Computed values

| compound | symmetry | system | method | remark | formation energy [eV per atom] |
|---|---|---|---|---|---|
| BaCuBi | P-6m2 | - | DFT-PBEsol | - | -0.54 |
| AlGa₄In | C2/m, monoclinic | - | DFT-r2SCAN | - | 0.11 |
| Ni₂PtCo₃Fe₄ | Amm2, orthorhombic | - | MACE-MPA-0 (machine-learned potential) | - | -0.04 |
| VZrO₄ | C2/m, monoclinic | - | TM | doubtful: it includes the strain energy of another functional's geometry | -2.91 |
| La₄P₄SeS₃ | Pmn2₁, orthorhombic | - | DFT-r2SCAN | - | -1.88 |
| Nb₂TiN₃ | P-6m2, hexagonal | - | LAK | doubtful: it includes the strain energy of another functional's geometry | -1.40 |
| SnZnSeTe | P63mc | sheet, 1 layer | r2SCAN-L | doubtful: it includes the strain energy of another functional's geometry | -0.38 |
| Pb₄Ca₂Te₃Se₃ | Pmmm, orthorhombic | - | DFT-HSE06 | - | -0.98 |
| Mo₈W₂Ta | C2/m, monoclinic | - | r2SCAN+SOC | doubtful: it includes the strain energy of another functional's geometry | -0.05 |
| Pd₃AsSe | C2/m, monoclinic | - | DFT (LDA) | doubtful: it includes the strain energy of another functional's geometry | -0.24 |
| SnHf₃O₈ | P2, monoclinic | - | TPSS | doubtful: it includes the strain energy of another functional's geometry | -3.10 |
| Zn₄SbPN₆ | Cm, monoclinic | - | DFT-r2SCAN | doubtful: it includes the strain energy of another functional's geometry | -0.24 |
| Cu4Cd2Si2Te3Se5 | Cm | - | OFR2 | doubtful: it includes the strain energy of another functional's geometry | -0.22 |
| VHf₂S₄Te₂ | C2/m, monoclinic | 2D slab, 1 layer | BEEF-vdW | doubtful: it includes the strain energy of another functional's geometry | -1.04 |
| AgTiCd₄Li₄ | P4/m, tetragonal | - | DFT (LDA) | doubtful: it includes the strain energy of another functional's geometry | -0.07 |
| Li₅Lu | C2/m, monoclinic | - | DFT-PBEsol | - | 0.11 |
| In₂TeS₄ | I4/m, tetragonal | - | DFT-PBEsol | - | -0.40 |
| SnCd₄S₅ | I4/mmm, tetragonal | - | MACE-MPA-0 (machine-learned potential) | - | -0.48 |
| TiRuSi | P-62m | - | SCAN | doubtful: it includes the strain energy of another functional's geometry | -0.92 |
| BaMo3Se3 | P63/m | - | PET-OMAD-S (machine-learned potential) | - | -0.86 |
| TiCu₂F₆ | P-31m, trigonal | - | DFT-r2SCAN | - | -2.55 |
| AlPt₇Ge₂ | I4/mmm, tetragonal | - | DFT (LDA) | doubtful: it includes the strain energy of another functional's geometry | -0.46 |
| V5Ir4Pt | P4/mmm | - | DFT-r2SCAN | - | -0.57 |
| Hf2N2Se | Immm | - | TM | doubtful: it includes the strain energy of another functional's geometry | -1.68 |
| NiRu₄ | Immm, orthorhombic | - | DFT (LDA) | doubtful: it includes the strain energy of another functional's geometry | 0.12 |
| Ca2Cu2Si | C2/c | - | DFT-HSE06 | doubtful: it includes the strain energy of another functional's geometry | -0.29 |
| MgHgZn4Te6 | Cm | - | DFT-r2SCAN | - | -0.57 |
| AlIn₄N₅ | I-4m2, tetragonal | - | DFT-HSE06 | doubtful | -0.18 |
| Hg₂ZnCdSe₃Te | Cm, monoclinic | - | DFT-HSE06 | - | -0.51 |
| Al₃NiSr₃Ge₂ | P-62m, hexagonal | - | DFT-PBEsol | - | -0.42 |
| Ir₃CuAg₂Ni | Cm, monoclinic | - | DFT-r2SCAN | - | 0.37 |
| CoNbTi₂ | P4/mmm, tetragonal | - | DFT (LDA) | doubtful: it includes the strain energy of another functional's geometry | -0.20 |